Computed values

formula	system	functional	remark	result
the aqueous cleavage of the Si-C bond of Si(OH)3-CF3 (a cluster model of a low-k film, as made or after a plasma) by acid hydrolysis with H3O⁺	3 further explicit waters, etchant at 1 mol/L, associative path	ωB97M-V/SMD//B3LYP-D4	this method missed its lab check; the change with temperature is unreliable; probably too high, as the hydronium must stay beside the bond	Gibbs energy of activation at 80 °C taken as the largest increase from the reactants or any preceding minimum 159.2 kJ/mol; log₁₀(k_TST/s⁻¹) per bond (80 °C, [etchant] = 1 M) -10.7; Gibbs energy of activation at 160 °C taken as the largest increase from the reactants or any preceding minimum 177.8 kJ/mol; log₁₀(k_TST/s⁻¹) per bond (160 °C, [etchant] = 1 M) -8.5
aqueous reaction of water with the Sc₂O₃ model cluster ScF₂(H₂O)-OSc(OH)₂(H₂O) that breaks the Sc–O bond	3 further explicit waters, in pure water, hydrolysis	ωB97M-V/SMD//B3LYP-D4	this method missed its lab check; the change with temperature is unreliable; the metal has fewer neighbors than in many solids, so may react far more easily than its film; the metal may hold too few waters; ωB97M-V's barriers on metals are below measured ones; forms with a further bridge, which can be much lower, were left out	Gibbs energy of activation at 80 °C taken as the largest increase from the reactants or any preceding minimum 52.4 kJ/mol; log10 k (Eyring, per bond, k in s⁻¹, 80 °C, pure water) 5.1; log10 k (Eyring, per bond, k in s⁻¹, 160 °C, pure water) 6.3
the aqueous cleavage of the Si-Si bond of Si(SiH3)(OH)2-SiH3 (a cluster model of silicon) by OH⁻	6 further explicit waters, etchant at 1 mol/L, associative path	ωB97M-V/SMD//B3LYP-D4	this method missed its lab check; the change with temperature is unreliable	Gibbs energy of activation at 80 °C taken as the largest increase from the reactants or any preceding minimum 54.1 kJ/mol; log₁₀(k_TST/s⁻¹) per bond (80 °C, [etchant] = 1 M) 4.9
H₃PO₄-mediated Si–N bond breaking with H₃O⁺ participation in the Si(NH₂)(OH)₂-NH₂ cluster model of SiN_x in aqueous media	3 further explicit waters, etchant at 1 mol/L, its parts already together, associative path	ωB97M-V/SMD//B3LYP-D4	this method missed its lab check; the change with temperature is unreliable; ωB97M-V's Si-N barriers are far below those from measured etch rates	Gibbs energy of activation at 80 °C taken as the largest increase from the reactants or any preceding minimum 32.6 kJ/mol; common logarithm of the transition-state theory (TST) rate per bond per second with 1 molar pre-associated etchant at 80 °C 8.0; Gibbs energy of activation at 160 °C taken as the largest increase from the reactants or any preceding minimum 30.8 kJ/mol; common logarithm of the transition-state theory (TST) rate per bond per second with 1 molar pre-associated etchant at 160 °C 9.2
H₃PO₄-mediated Si–N bond breaking with H₃O⁺ participation in the Si(NH₂)(OH)₂-N(SiH₃)₂ cluster model of SiN_x in aqueous media	3 further explicit waters, etchant at 1 mol/L, its parts already together, associative path	ωB97M-V/SMD//B3LYP-D4	this method missed its lab check; the change with temperature is unreliable; probably overstates the barrier, as another protonated group would leave first; ωB97M-V's Si-N barriers are far below those from measured etch rates	Gibbs energy of activation at 80 °C taken as the largest increase from the reactants or any preceding minimum 50.1 kJ/mol; common logarithm of the transition-state theory (TST) rate per bond per second with 1 molar pre-associated etchant at 80 °C 5.5; Gibbs energy of activation at 160 °C taken as the largest increase from the reactants or any preceding minimum 53.9 kJ/mol; common logarithm of the transition-state theory (TST) rate per bond per second with 1 molar pre-associated etchant at 160 °C 6.5
aqueous-phase oxidation of Cd(OH)(H₂O)₂-SeH (a model cluster for CdSe) with Br₂ at the Cd-Se bond	3 further explicit waters, etchant at 1 mol/L, multistep oxidation	ωB97M-V/SMD//B3LYP-D4	this method missed its lab check; the change with temperature is unreliable; rough, as its top isn't a saddle; the metal has fewer neighbors than in many solids, so may react far more easily than its film; the metal may hold too few waters; ωB97M-V's barriers on metals are below measured ones	Gibbs energy of activation at 80 °C taken as the largest increase from the reactants or any preceding minimum 24.2 kJ/mol; log₁₀(k_TST/s⁻¹) per bond (80 °C, [etchant] = 1 M) 9.3
HF-mediated Si–Ge bond scission in the SiGe model cluster SiF₃-Ge(GeH₃)₃ in water	3 further explicit waters, etchant at 1 mol/L, associative path	ωB97M-V/SMD//B3LYP-D4	this method missed its lab check; the change with temperature is unreliable; B3LYP-D4 and ωB97M-V disagree, so the saddle may be misplaced; a lower path may exist; ωB97M-V's barriers for Ge and SiGe are far above those from measured etch rates	Gibbs energy of activation at 80 °C taken as the largest increase from the reactants or any preceding minimum 82.6 kJ/mol; log₁₀(k_TST/s⁻¹) per bond (80 °C, [etchant] = 1 M) 0.6
aqueous cleavage of the Si-O bond of SiF-O at a corner of the cube Si8O12, whose other corners bear H (a cluster model of SiO2) by acid hydrolysis with H3O⁺	3 further explicit waters, etchant at 1 mol/L, associative path	ωB97M-V/SMD//B3LYP-D4	this method missed its lab check; the change with temperature is unreliable; probably too high, as the hydronium must stay beside the bond	Gibbs energy of activation at 80 °C taken as the largest increase from the reactants or any preceding minimum 119.1 kJ/mol; log₁₀(k_TST/s⁻¹) per bond (80 °C, [etchant] = 1 M) -4.7; Gibbs energy of activation at 160 °C taken as the largest increase from the reactants or any preceding minimum 136.3 kJ/mol; log₁₀(k_TST/s⁻¹) per bond (160 °C, [etchant] = 1 M) -3.5
the aqueous cleavage of the Si-O bond of Si(OSiH3)F2-OSiH3 (a cluster model of SiO2) by F⁻	6 further explicit waters, etchant at 1 mol/L, associative path	ωB97M-V/SMD//B3LYP-D4	this method missed its lab check; the change with temperature is unreliable	Gibbs energy of activation at 80 °C taken as the largest increase from the reactants or any preceding minimum 48.4 kJ/mol; log₁₀(k_TST/s⁻¹) per bond (80 °C, [etchant] = 1 M) 5.7
aqueous-phase Y–O bond scission by HF + H₃O⁺ in the Y₂O₃ model cluster Y(OH)F(H₂O)-OY(OH)₂(H₂O)	3 further explicit waters, etchant at 1 mol/L, its parts already together, a path on which the metal first binds the new group	ωB97M-V/SMD//B3LYP-D4	this method missed its lab check; the change with temperature is unreliable; the metal has fewer neighbors than in many solids, so may react far more easily than its film; the metal may hold too few waters; ωB97M-V's barriers on metals are below measured ones; forms with a further bridge, which can be much lower, were left out	Gibbs energy of activation at 80 °C taken as the largest increase from the reactants or any preceding minimum 47.4 kJ/mol; common logarithm of the transition-state theory (TST) rate per bond per second with 1 molar pre-associated etchant at 80 °C 5.8
oxidation by aqueous ClO⁻ of the Si-Si bond at a (100)-like SiH₂-Si edge site of the H-terminated Si10 cage model of silicon	3 further explicit waters, etchant at 1 mol/L, multistep oxidation	ωB97M-V/SMD//B3LYP-D4	this method missed its lab check; the change with temperature is unreliable; only the oxidant's O transfer was searched, and its Cl transfer may be much faster	Gibbs energy of activation at 80 °C taken as the largest increase from the reactants or any preceding minimum 71.5 kJ/mol; log₁₀(k_TST/s⁻¹) per bond (80 °C, [etchant] = 1 M) 2.3
wet-chemical oxidation of the Si-Ge bond in SiGe (SiH(GeH₃)(OH)-GeH₃ cluster) by F⁻-containing aqueous H₂O₂	3 further explicit waters, etchant at 1 mol/L, its parts already together, multistep oxidation	ωB97M-V/SMD//B3LYP-D4	this method missed its lab check; the change with temperature is unreliable; ωB97M-V's barriers for Ge and SiGe are far above those from measured etch rates	Gibbs energy of activation at 80 °C taken as the largest increase from the reactants or any preceding minimum 77.8 kJ/mol; common logarithm of the transition-state theory (TST) rate per bond per second with 1 molar pre-associated etchant at 80 °C 1.4
reaction of the OH⁻ anion with TaO(OH)₂–OTaO(OH)₂ (model compound for Ta₂O₅) that cleaves the Ta–O linkage in water	4 further explicit waters, etchant at 1 mol/L, hydrolysis	ωB97M-V/SMD//B3LYP-D4	this method missed its lab check; the change with temperature is unreliable; the metal has fewer neighbors than in many solids, so may react far more easily than its film; the metal may hold too few waters; ωB97M-V's barriers on metals are below measured ones; forms with a further bridge, which can be much lower, were left out	Gibbs energy of activation at 80 °C taken as the largest increase from the reactants or any preceding minimum 58.1 kJ/mol; log₁₀(k_TST/s⁻¹) per bond (80 °C, [etchant] = 1 M) 4.3
SiF₃-CH₂NH₂ cluster (modelling a low-k film, as deposited or after a plasma) undergoing Si-C bond cleavage by F⁻ in water	3 further explicit waters, etchant at 1 mol/L, associative path	ωB97M-V/SMD//B3LYP-D4	this method missed its lab check; the change with temperature is unreliable	Gibbs energy of activation at 80 °C taken as the largest increase from the reactants or any preceding minimum 112.9 kJ/mol; log₁₀(k_TST/s⁻¹) per bond (80 °C, [etchant] = 1 M) -3.8
Si-N bond breaking in silicon nitride (modeled by the cluster SiF₃-N(SiH₃)₂) by H2O with assistance from F⁻ in aqueous solution	3 further explicit waters, etchant at 1 mol/L, associative path	ωB97M-V/SMD//B3LYP-D4	this method missed its lab check; the change with temperature is unreliable; another of the molecules may react from a side branch more easily; ωB97M-V's Si-N barriers are far below those from measured etch rates	Gibbs energy of activation at 80 °C taken as the largest increase from the reactants or any preceding minimum 65.6 kJ/mol; log₁₀(k_TST/s⁻¹) per bond (80 °C, [etchant] = 1 M) 3.2
aqueous reaction of water with the SiO₂ model cluster Si(OH)F₂-OSiH₃ that breaks the Si–O bond	4 further explicit waters, in pure water, associative path	ωB97M-V/SMD//B3LYP-D4	this method missed its lab check; the change with temperature is unreliable	Gibbs energy of activation at 80 °C taken as the largest increase from the reactants or any preceding minimum 55.2 kJ/mol; log10 k (Eyring, per bond, k in s⁻¹, 80 °C, pure water) 4.7; Gibbs energy of activation at 160 °C taken as the largest increase from the reactants or any preceding minimum 71.8 kJ/mol; log10 k (Eyring, per bond, k in s⁻¹, 160 °C, pure water) 4.3